Computed values

- Mn4Ru8SbAs3 (space group Pm-3m): MACE-MPA-0 (machine-learned potential) volume 14.2 Å³/atom
- BiSb3Se2Te4 (space group Pm): r²SCAN+D3(BJ) volume 31.4 Å³/atom
- Hf3Ru2Ni (space group P4/mmm): r2SCAN volume 16.5 Å³/atom
- Nb4VGa3 (space group I4/mcm): PBEsol volume 15.8 Å³/atom
- Zn5S2SeTe2 (space group Cm): r2SCAN volume 23.5 Å³/atom
- Cu2CdSiTe4 (space group Aem2): PBEsol volume 27.5 Å³/atom
- Ta4Cr (space group I4/m): SevenNet-l3i5 (machine-learned potential) volume 17.1 Å³/atom
- ZnCd5Se3TeS2 (space group Pm): PBEsol volume 26.8 Å³/atom